Calculated properties

[hybrid DFT (HSE06)] HfZrO4 (Pc), C on O's site next to Ti on Hf's site, polar orthorhombic phase, Hf and Zr in alternate (001) planes, charge +1, spin 1/2, on the O site with 2 Hf and 1 Zr at a mean 2.11 Å, about C1 symmetry, nucleus: Ti with 6 O at 1.96 to 2.33 Å and 1 C at 2.02 Å, part of the defect, 2.02 Å from the atom with the most spin (remark: this charge is never the stable one): spin-up minus spin-down electron count in the atom's Voronoi cell = -0.045 electrons, integrated s spin density inside the atomic PAW sphere = -0.001 electrons, p-orbital spin population in the atom's PAW sphere = -0.002 electrons, d-orbital spin population in the atom's PAW sphere = -0.046 electrons
[DFT (r2SCAN)] cubic InP (F-43m), O_P at the perfect screw dislocation, Burgers vector 1/2⟨110⟩, line along ⟨110⟩, core structure: glide set, reconstructed with a double period, one defect per 16.7 Å of line (remark: this method missed its lab check in Si): defect–dislocation binding energy for q = +1, positive for attraction = 1.25 eV, defect–dislocation binding energy for q = 0, positive for attraction = 1.21 eV
[r²SCAN with a full core hole] amorphous ternary oxide containing indium and gallium in a mole ratio of 1 to 2, mean spectrum of 8 random O atoms, quenched, defect-free, sample ID 4, 1 eV broadening applied, energy calibrant: measured ZnO peak (remark: not checked against measurements; a learned potential made the glass): peak absorption cross section at the oxygen K edge (1st peak out of 2) = 1.05 Mb, cross section at the 2nd of 2 maxima in the O K-edge NEXAFS = 0.69 Mb
[binary-encounter-Bethe (BEB) theory on G0W0 levels//ωB97X-D3(BJ)] gaseous SeCl(NEtMe), name: chloro(ethylmethylamido)selenium (remark: this method missed its lab check): maximum total electron-impact ionization cross section = 19.1 Å²
[HSE06-D3(BJ)//r²SCAN+rVV10] clean InAs (110), reaction H2Se(g) → SeH* + H* (dissociative adsorption; SeH goes to the In atom and H to the As atom) at two bonded surface atoms (bare In and bare As), 1.57 nm² surface cell (remark: not checked against measurements): adsorption energy of the reactant before it reacts (negative values mean binding) = -0.96 eV, reaction energy relative to the separated reactants = -1.21 eV
[PBEsol on HSE06 geometries] wurtzite GaN (P6_3mc), molybdenum interstitial defect, charge +3, spin 3/2, about Cs symmetry, nucleus: Ga with 4 N at 1.94 to 1.96 Å, 3.89 Å from the atom with the most spin: ⁶⁹Ga nuclear quadrupole coupling eQV_zz/h = 10.5 MHz, spin-up minus spin-down electron count in the atom's Voronoi cell = 0.015 electrons
[DFT (r2SCAN)] cubic Sc2O3 (Ia-3), Al on Sc's site, on the Sc site with 6 O neighbours at a mean 2.12 Å, net spin 1 μB at charge +1 and 0 μB at charge 0, in a metastable form at charge 0 (remark: such energies were too low in their lab check): vertical transition energy for radiative electron capture, initial charge state +1 = 3.21 eV, vertical valence-band-to-defect transition energy, initial charge +1 = 1.23 eV
[rev-vdW-DF2] adsorbed Si2H6 on the silicon-terminated (210) surface of HfSi (indexed with b < c < a) (remark: this method missed its lab check on binding energies; an adsorbate has partly split): Gibbs adsorption energy within the harmonic approximation at 200 °C and 10 Pa = -0.71 eV, Gibbs adsorption energy within the harmonic approximation at 300 °C and 10 Pa = -0.44 eV, Gibbs adsorption energy within the harmonic approximation at 400 °C and 10 Pa = -0.16 eV
[r²SCAN on r²SCAN+rVV10 geometries] clean (-111) face of ZrO2 in the monoclinic phase, N atom (bonded to 3 H, and to Zr of the surface; donating an H bond to O) of intact adsorbed NH3, surface concentration Γ = 0.75 nm⁻²: atoms-in-molecules (AIM) charge on N in the ground state = -1.28 e, N Bader charge (core-hole state, incl. hole charge) = -1.33 e, number of electrons gained by the adsorbate on core-hole formation from Bader analysis, which overestimates the charge transfer = 0.17
[ωB97X-D3(BJ)] gas-phase silylation Ti(N(CH3)2)2Cl2 + Si2H6 → Ti(N(CH3)2)2(SiH3)Cl + SiH3Cl: change in entropy from reactants to products at 298 K and 1 bar = 4.6 J/(mol K), ZPE contribution to the enthalpy of reaction = 0.6 kJ/mol
[r²SCAN+rVV10//rev-vdW-DF2] NiCp(NO) adsorbed on Al/Ni-terminated NiAl(110) precovered with 3.0 (Cp) per nm², surface cell area 1.64 nm² (remark: the same calculation in rev-vdW-DF2 missed its lab check on clean surfaces; the clean surface's cell may differ in width): adsorption energy difference from the bare surface (positive if weaker) = 0.55 eV
[optB88-vdW//rev-vdW-DF2] reaction Al(EtCp)* → Al* + (EtCp)* on Al-terminated Ni2Al3(10-11) (remark: the same calculation in rev-vdW-DF2 missed its lab check; DFT didn't follow the whole path): forward barrier Ea,fwd, referenced to the adsorbed reactant = 0.54 eV, energy of the activated complex relative to the reactant in the gas phase = -1.36 eV